Simulation summary

crystal, space group, system, theory, min. Zn-O distance at max. stress (neighbors defined at zero strain) [Å], longest Zn-O distance at maximum stress among pairs that are neighbours in the undeformed lattice [Å]
ZnO (zinc oxide), P6₃mc, "wurtzite structure, under a constant hydrostatic pressure of 4 GPa, in tension along [2-1-10], other stresses relaxed, stress and strain counted from the hydrostatic state", r2SCAN meta-GGA, 1.99, 1.99